Calculated properties

compound & method & result \\
\hline
WSeS/SbI3 vdW heterojunction & r2SCAN+rVV10 with HSE06 band edges & conduction band offset E_c(WSeS) − E_c(SbI3) 0.035 eV \\
phosphorene/MgPSe3 vdW heterojunction & r2SCAN+rVV10 with HSE06 band edges & conduction band offset E_c(phosphorene) − E_c(MgPSe3) -0.274 eV \\
PtSSe/In2Se3-oct vdW heterojunction & r2SCAN+rVV10 with HSE06 band edges & conduction band offset E_c(PtSSe) − E_c(In2Se3-oct) 1.406 eV \\
PdS2/MoTeSe vdW heterojunction & r2SCAN+rVV10 with HSE06 band edges & conduction band offset E_c(PdS2) − E_c(MoTeSe) 0.170 eV \\